{"formula": "SbBO3", "sg": "Cc, #9", "xc": "r2SCAN+rVV10 and r2SCAN", "electron Fröhlich coupling constant": 2.68, "stabilisation energy of the electron polaron [meV]": 190, "e⁻ polaron eff. mass [m₀]": 2.4, "α_h": 2.56, "polaron binding energy for holes [meV]": 178, "h⁺ polaron eff. mass [m₀]": 2.1}
{"formula": "AgAuF6", "sg": "R-3, #148", "xc": "r²SCAN", "electron Fröhlich coupling constant": 0.403, "stabilisation energy of the electron polaron [meV]": 12, "e⁻ polaron eff. mass [m₀]": 1.3, "average LO phonon energy [meV]": 30}
{"formula": "YCuO3", "sg": "Pnma", "xc": "r²SCAN", "electron Fröhlich coupling constant": 0.945, "stabilisation energy of the electron polaron [meV]": 47, "e⁻ polaron eff. mass [m₀]": 1.5, "α_h": 1.38, "polaron binding energy for holes [meV]": 70, "h⁺ polaron eff. mass [m₀]": 3.6}
{"formula": "6H-rubidium magnesium hydride", "xc": "r²SCAN", "electron Fröhlich coupling constant": 1.21, "stabilisation energy of the electron polaron [meV]": 150, "e⁻ polaron eff. mass [m₀]": 0.51, "α_h": 1.91, "polaron binding energy for holes [meV]": 239, "h⁺ polaron eff. mass [m₀]": 1.4}
{"formula": "Ba2ZnSbN", "sg": "P2_1/m, #11", "xc": "r2SCAN+rVV10 and r2SCAN", "electron Fröhlich coupling constant": 1.56, "stabilisation energy of the electron polaron [meV]": 44, "e⁻ polaron eff. mass [m₀]": 1.2, "α_h": 1.06, "polaron binding energy for holes [meV]": 30, "h⁺ polaron eff. mass [m₀]": 0.37}
{"formula": "digallium tritelluride", "sg": "I4_1md, #109", "xc": "r2SCAN+rVV10 and r2SCAN", "electron Fröhlich coupling constant": 0.524, "stabilisation energy of the electron polaron [meV]": 11, "e⁻ polaron eff. mass [m₀]": 0.39, "α_h": 0.638, "polaron binding energy for holes [meV]": 13, "h⁺ polaron eff. mass [m₀]": 0.66}
{"formula": "Sr2BN2F", "sg": "Pnma, #62", "xc": "r²SCAN", "electron Fröhlich coupling constant": 2.23, "stabilisation energy of the electron polaron [meV]": 114, "e⁻ polaron eff. mass [m₀]": 0.72, "α_h": 3.85, "polaron binding energy for holes [meV]": 201, "h⁺ polaron eff. mass [m₀]": 3.6}
{"formula": "rubidium perchlorate", "sg": "Pnma, #62", "xc": "r²SCAN", "electron Fröhlich coupling constant": 5.69, "average LO phonon energy [meV]": 23}